formula  space group  case  method  remark  result
(100) SnPbGe2 surface  No. 31  4.4 Å film  PBEsol  -  electron affinity 4.22 eV
hexagonal Na3P  P63/mmc  Te substituting for P, 1 in 6  PBE  doubtful: it includes the strain energy of another functional's geometry  substitution energy -0.73 eV